YAG (yttrium aluminium garnet) (space group Ia-3d), Ce-on-Y substitution by r2SCAN -> Q_Bader(Ce), q = +1 2.42 e, Q_Bader(Ce), q = 0 2.13 e, Q_Bader(Ce), q = -1 1.89 e
cubic strontium titanium trioxide, Ce-on-Ti substitution by r2SCAN -> Q_Bader(Ce), q = 0 2.30 e